Computed values

| formula | symmetry | system | functional | remark | result | measured |
|---|---|---|---|---|---|---|
| Zr3O | P6322 | - | TM | - | calculated energy gap 0.00 eV | - |
| Ag3Cu2NiSn2 | R3m | - | r2SCAN meta-GGA | - | density of states within about 0.2 eV of the Fermi energy 0.319 states/eV per atom | - |
| Np2Rh2Sn | P4/mbm | +3% uniaxial strain along [001], other dimensions held | DFT (PBEsol) | - | density of states within about 0.2 eV of the Fermi energy 2.856 states/eV per atom; degree of spin polarisation around EF 80.20 %; maximum spin magnetic moment on a single atom 3.391 Bohr magnetons; strain energy per atom 8.913 meV atom⁻¹; uniaxial stress (tension positive) 4.624 GPa | - |
| Sr2Cu3O5 | Cmmm, orthorhombic | ε = +1.6% along [100], all other strain components zero | HSE06 hybrid DFT | - | density of states within about 0.2 eV of the Fermi energy 0.258 states/eV per atom; strain energy per atom 2.725 meV atom⁻¹; uniaxial stress (tension positive) 3.942 GPa | - |
| AuPd2CoSn2 | P3m1, trigonal | - | PET-OMat-S (machine-learned potential) | without LO-TO splitting | maximum zone-center phonon frequency (no LO-TO splitting) 188 cm^-1 | - |
| ordered Na0.5Li0.5CaI3 | R3, rhombohedral | - | r2SCAN meta-GGA | - | heat of formation -1.81 eV/atom | - |
| LiZr4TiGe4 | P4/m, tetragonal | - | LDA (VWN) | - | calculated energy gap 0.00 eV | - |
| TiMo | P4/nmm | - | HSE06 hybrid DFT | - | calculated energy gap 0.00 eV | - |
| ordered HfSi0.5Ge0.5O4 | Cmmm, orthorhombic | - | DFT (PBEsol) | - | electron effective mass m* 0.41 m₀ | - |
| Fe3Ge2 | R-3m, rhombohedral | uud spin arrangement | TASK | - | net spin moment 0.50 μB per atom | Fe1.5Ge (alloy, Ni2In type, P63/mmc): saturation moment per atom 0.84 μB |
| ordered Ga0.5Al0.5P | C2/m, monoclinic | - | PET-OMAD-S+D3(BJ) (machine-learned potential) | - | bulk modulus B 78 GPa | - |
| USi3 | Pm-3m, cubic | under biaxial strain of +0.5% in the (001) plane | DFT (PBEsol) | - | density of states within about 0.2 eV of the Fermi energy 0.779 states/eV per atom; mean carrier speed at the Fermi energy 4.345 10⁵ m/s; strain energy per atom 0.733 meV atom⁻¹; ⟨σ∥⟩ (tension positive) 1.446 GPa | - |
| Pb2SnZnSe4 | Pm, monoclinic | - | r2SCAN meta-GGA | - | strong-absorption edge at α = 10 × 10⁴ cm⁻¹ 2.073 eV; reflectivity R(λ = 589 nm) 34.56 %; index of refraction at 589 nm 3.776; extinction coefficient at 589 nm 0.518; index of refraction at 193 nm 1.256; extinction coefficient at 193 nm 1.810 | - |
| MgHg8 | I4/mmm, tetragonal | - | r2SCAN meta-GGA | - | crystal density 12.32 g/cc; average nearest-neighbour interatomic distance 3.168 Å; unit-cell parameter a 10.18 Å; c-axis length 4.236 Å; average distance from the Hg site to its 12 nearest neighbors 3.271 Å | - |
| Ag8Ni | I4/mmm, tetragonal | - | SevenNet-l3i5 (machine-learned potential) | - | second-order elastic constant C44 43.31 GPa; Hill-averaged Poisson ratio 0.373; polycrystalline P-wave velocity 3.858 km s⁻¹; vt (polycrystal) 1.739 km s⁻¹; Debye characteristic temperature from elastic data 225.5 K | - |
| Na3Zn | Fm-3m | - | AM05 | - | density of states within about 0.2 eV of the Fermi energy 0.423 states/eV per atom; mean carrier speed at the Fermi energy 8.201 10⁵ m/s | - |
| HfSnO4 | P-3m1, trigonal | - | rev-vdW-DF2 | - | volume per atom 13.8 Å³ per atom | - |
| PtCuAl3 | I4mm, tetragonal | - | WC | - | calculated energy gap 0.00 eV | - |
| ordered Mg0.5Hg0.5S0.75Se0.25 | R3m, rhombohedral | - | PET-OMAD-S (machine-learned potential) | - | volume per atom 24.8 Å³ per atom | - |
| UFe2Ge2 | I4/mmm, tetragonal | - | DFT (PBEsol) | doubtful | density of states within about 0.2 eV of the Fermi energy 1.298 states/eV per atom | - |
| CsInBiH | P3m1, trigonal | +2% biaxial strain parallel to (0001), zero out-of-plane strain | HSE06 hybrid DFT | - | reflectivity R(λ = 589 nm) 26.18 %; index of refraction at 589 nm 2.983; extinction coefficient at 589 nm 0.547; index of refraction at 193 nm 1.216; extinction coefficient at 193 nm 1.729 | - |
| PdSn6 | P4/mmm, tetragonal | - | SOGGA | doubtful | density of states within about 0.2 eV of the Fermi energy 0.385 states/eV per atom | - |
| ordered Ba0.25Ca0.75Se | Cmmm, orthorhombic | - | mBJ | - | mh* (harmonic average over directions) 0.592 m₀ | - |
| SrMg2P2 | I4/mmm, tetragonal | keeping the BaMg2P2 lattice | HSE06 hybrid DFT | - | average nearest-neighbour interatomic distance 2.778 Å; average distance from the Sr site to its 20 nearest neighbors 3.830 Å | - |